First-principles data

At the r²SCAN+rVV10 level, the band of the twist of SiH2 bonded to two Si (mixed with the rock of SiH3 bonded to Si; one mode per cell) at the reacting site after the step Si2H6(g) → Si2H5* + H* (at two bonded surface atoms (bare Si and bare Si)) on otherwise H-passivated (110) surface of Si (cell covering 1.3 square nanometres) (remark: the product may have lower forms) shows a contribution of the assigned motion to the band of 68 %.
According to r²SCAN+rVV10, the band of the bend of OH bonded to Si (mixed with the Si-O stretch of OH bonded to Si; motion of the slab's own bonds; the 2nd highest in wavenumber of 4 such; one mode per cell) at the reacting site before the step O-H* + SiMe3(NMe2) → O-SiMe2(NMe2)* + CH4 on amorphous SiO2 surface carrying 4.1 × 10¹⁴ OH/cm² (cell covering 1.5 square nanometres) (remark: one small patch, and a learned potential made the glass) has a contribution of the assigned motion to the band of 43 %.